## gas-phase reaction HfCl4 + H2O → HfCl3(OH) + HCl
PBE0-D3(BJ) results
magnitude of the transition state's imaginary frequency: 430 cm-1
O-H distance in the transition state (breaking bond): 1.391 Å
Hf-Cl distance in the transition state (breaking bond): 2.781 Å
Cl-H distance in the transition state (forming bond): 1.416 Å
Hf-O distance in the transition state (forming bond): 2.010 Å

## gas-phase reaction Zn(OEt)2 + HF → ZnF(OEt) + EtOH
PBE0-D3(BJ) results
magnitude of the transition state's imaginary frequency: 327 cm-1
F-H distance in the transition state (breaking bond): 1.105 Å
Zn-O distance in the transition state (breaking bond): 1.869 Å
O-H distance in the transition state (forming bond): 1.256 Å
Zn-F distance in the transition state (forming bond): 2.149 Å

## the gas-phase reaction BMe2(OiPr) → BMe2(OH) + propene
PBE0-D3(BJ) results
magnitude of the transition state's imaginary frequency: 1442 cm-1
C-H distance in the transition state (breaking bond): 1.290 Å
O-C distance in the transition state (breaking bond): 2.095 Å
O-H distance in the transition state (forming bond): 1.365 Å

## the gas-phase reaction NbHF4 → NbF3 + HF
PBE0-D3(BJ) results
magnitude of the transition state's imaginary frequency: 473 cm-1
Nb-H distance in the transition state (breaking bond): 1.969 Å
Nb-F distance in the transition state (breaking bond): 2.186 Å
F-H distance in the transition state (forming bond): 1.061 Å

## gas-phase reaction SiH3(iBu) → SiH2 + isobutane
PBE0-D3(BJ) results
magnitude of the transition state's imaginary frequency: 1191 cm-1
Si-H distance in the transition state (breaking bond): 1.501 Å
Si-C distance in the transition state (breaking bond): 2.262 Å
C-H distance in the transition state (forming bond): 1.571 Å

## gas-phase reaction InMe2(NHiPr) → InMe2(NH2) + propene
PBE0-D3(BJ) results
magnitude of the transition state's imaginary frequency: 1319 cm-1
C-H distance in the transition state (breaking bond): 1.644 Å
N-C distance in the transition state (breaking bond): 1.545 Å
N-H distance in the transition state (forming bond): 1.180 Å

## gas-phase reaction BiH2Me → BiH + CH4
PBE0-D3(BJ) results
magnitude of the transition state's imaginary frequency: 1260 cm-1
Bi-H distance in the transition state (breaking bond): 1.827 Å
Bi-C distance in the transition state (breaking bond): 2.501 Å
C-H distance in the transition state (forming bond): 1.544 Å

## gas-phase reaction AsH2(OtBu) → AsH + tBuOH
PBE0-D3(BJ) results
magnitude of the transition state's imaginary frequency: 1540 cm-1
As-H distance in the transition state (breaking bond): 1.658 Å
As-O distance in the transition state (breaking bond): 2.023 Å
O-H distance in the transition state (forming bond): 1.274 Å

## gas-phase reaction SiMe(OMe)3 + NH3 → Si(NH2)(OMe)3 + CH4
PBE0-D3(BJ) results
magnitude of the transition state's imaginary frequency: 1142 cm-1
N-H distance in the transition state (breaking bond): 1.163 Å
Si-C distance in the transition state (breaking bond): 2.482 Å
C-H distance in the transition state (forming bond): 1.540 Å
Si-N distance in the transition state (forming bond): 1.847 Å

## gas-phase reaction Mo(OEt)4 → Mo(OH)(OEt)3 + C2H4
PBE0-D3(BJ) results
magnitude of the transition state's imaginary frequency: 1757 cm-1
C-H distance in the transition state (breaking bond): 1.468 Å
O-C distance in the transition state (breaking bond): 1.793 Å
O-H distance in the transition state (forming bond): 1.193 Å

## gas-phase reaction AlH2(EtCp) → AlH + EtCpH, EtCpH: 1-ethylcyclopentadiene
PBE0-D3(BJ) results
remark: a bond opens before this saddle, over an unknown barrier
magnitude of the transition state's imaginary frequency: 497 cm-1
Al-H distance in the transition state (breaking bond): 1.844 Å
Al-C distance in the transition state (breaking bond): 2.63 Å
C-H distance in the transition state (forming bond): 1.313 Å

## gas-phase reaction cyclo[CH2CH2CH2CH2CH2CH2CH2CH2] → cyclo[CH2CH2CH2CH2CH2CH2CHCH] + H2
PBE0-D3(BJ) results
magnitude of the transition state's imaginary frequency: 1725 cm-1
shortest C-H distance in the transition state (breaking bond): 1.572 Å
longest C-H distance in the transition state (breaking bond): 1.619 Å
H-H distance in the transition state (forming bond): 0.962 Å

## the gas-phase reaction Si2Cl6 + H2O → Si(SiCl3)Cl2(OH) + HCl
PBE0-D3(BJ) results
magnitude of the transition state's imaginary frequency: 237 cm-1
O-H distance in the transition state (breaking bond): 1.071 Å
Si-Cl distance in the transition state (breaking bond): 2.597 Å
Cl-H distance in the transition state (forming bond): 1.722 Å
Si-O distance in the transition state (forming bond): 1.779 Å

## gas-phase reaction Si(NiPr2)(OMe)3 → SiH(OMe)3 + iPrN=CMe2
PBE0-D3(BJ) results
magnitude of the transition state's imaginary frequency: 601 cm-1
C-H distance in the transition state (breaking bond): 1.873 Å
Si-N distance in the transition state (breaking bond): 1.856 Å
Si-H distance in the transition state (forming bond): 1.675 Å

## gas-phase reaction WO2Cl2 + H2O → WO2Cl(OH) + HCl
PBE0-D3(BJ) results
magnitude of the transition state's imaginary frequency: 708 cm-1
O-H distance in the transition state (breaking bond): 1.286 Å
W-Cl distance in the transition state (breaking bond): 2.752 Å
Cl-H distance in the transition state (forming bond): 1.469 Å
W-O distance in the transition state (forming bond): 1.995 Å

## the gas-phase reaction Ta(NtBu)H(NEt2)2 → Ta(NtBu)(NEt2) + HNEt2
PBE0-D3(BJ) results
magnitude of the transition state's imaginary frequency: 1006 cm-1
Ta-H distance in the transition state (breaking bond): 1.949 Å
Ta-N distance in the transition state (breaking bond): 2.088 Å
N-H distance in the transition state (forming bond): 1.248 Å